Computed values

| Compound | Space group | Case | Functional | Remark | Highest phonon wavenumber at q = 0 (without LO–TO splitting) [1/cm] |
|---|---|---|---|---|---|
| bismuth oxyselenide | I4/mmm, #139 | -1.6% uniaxial deformation along [001] | DFT (PBEsol) | without LO-TO splitting | 433 |
| ordered Cd0.25Hg0.75S0.625Se0.375 | P3m1, #156 | - | PET-OMat-S (machine-learned potential) | without LO-TO splitting | 259 |
| Ca2FeMoBi4 | P-4m2, #115 | - | MACE-MPA-0 (machine-learned potential) | without LO-TO splitting | 159 |
| MgSnO3 | R32 | - | DFT (PBEsol) | without LO-TO splitting | 636 |